DFT results

Calculations on Si substituting for Sb in In3P2Sb in P3m1 (1 in 4) with PBEsol yield a substitution energy of 0.57 eV.